NaTi5Se8 in C2/m by r²SCAN => magnetization M 0.28 μB per atom
RbCuZrTe3 in P2_1/m by r²SCAN+rVV10 => occupied Te 5s band center relative to the valence band maximum -11.28 eV, number of electrons in occupied 5p states per Te atom 4.7, occupied Te 5p band center relative to the valence band maximum -2.83 eV